Experimentally, Ni3C (hexagonal, R-3c) has a formation enthalpy of 36 kJ/mol (298 K).
Task: estimate the rev-vdW-DF2 result for rhombohedral nickel carbide (remark: not checked against measurements).
Answer: heat of formation 0.04 eV per atom

Experimentally, MoN (phase not stated) has a formation enthalpy of -17 kcal/mol.
Task: estimate the r²SCAN+rVV10 on rescaled r²SCAN geometries result for molybdenum mononitride (MoN) [Pnma].
Answer: heat of formation -0.58 eV per atom